Calculated properties

We ran TASK on tetragonal perovskite lead(II) titanate (biaxial ε∥ = +0.8%, (001) plane) and found that its calculated lowest direct bandgap is 2.953 eV.
We ran PET-OMAD-S (machine-learned potential) on cubic TiWRuAl in No. 216 and found that its softest optical mode frequency at q = 0 (negative if unstable) is 87.99 cm-1.
We ran PBEsol on cubic ScH₂ (scandium(II) hydride) in No. 225 (same cell size and shape as TiH₂) and found that its calculated electronic band gap is 0.0 eV.
We ran MS2 on tetragonal MgZn₂O₃ in No. 139 (uniaxial strain ε = -0.75% along [001]) and found that its strain-induced change in total energy is 0.257 meV/atom and its applied uniaxial stress (σ > 0 for tension) is -1.347 GPa.